[r²SCAN] Zn2HgSeTe2 (space group Cm): volume = 29 Å³/atom
[r2SCAN0] AlSiTe3 (space group C2/m), +1.5% biaxial strain in the (001) plane, other dimensions held: computed band gap = 2.5 eV
[HSE] MnBi2 (space group Pnnm) (remark: not the ground state; doubtful: it relaxed to a cell whose proportions differ from the given one's by over 8%; without LO-TO splitting): highest zone-center phonon frequency = 171 cm-1
[r²SCAN] CsK3AuCl3 (space group Pm-3m): volume = 36 Å³/atom
[HSE] BaNi2Al2 (space group C2/m), at the lattice parameters of BaNi2Ga2: computed band gap = 0.0 eV
[r2SCAN+SOC] GaAl4N2As3 (space group R3m), +1.5% biaxial strain in the (0001) plane: volume = 18 Å³/atom
[r2SCAN50] Rb4AlGa3Si2Ge2 (space group Imm2), +0.8% axial strain in the [001] direction (remark: doubtful: the k-mesh, or the interpolation on it, may be too coarse): computed smallest direct gap = 2.264 eV
[SOGGA] MoTaNbC3 (space group P4mm): density of states within about 0.4 eV of the Fermi level = 0.432 states/eV per atom